Simulation summary

r²SCAN+rVV10 run on tetragonal MgGaAlTe4 (I-4, no. 82) finished: average volume per atom = 32.1 Å3/atom
r²SCAN run on orthorhombic Ca3AgSn2 (Pnma, no. 62) finished: average volume per atom = 28.5 Å3/atom